reaction NH3* + F* → NH2* + HF* on Ru(0001) precovered with 5.9 N per nm², 1.02 nm² cell | r²SCAN+rVV10//rev-vdW-DF2 (remark: not checked against measurements) | reaction energy relative to isolated adsorbed species, without coadsorbate interactions 0.75 eV
the reaction N(CH3)2* + NH3* → HN(CH3)2* + NH2* on Mo(111) | r²SCAN+rVV10//rev-vdW-DF2 (remark: not checked against measurements) | reaction energy relative to isolated adsorbed species, without coadsorbate interactions -0.04 eV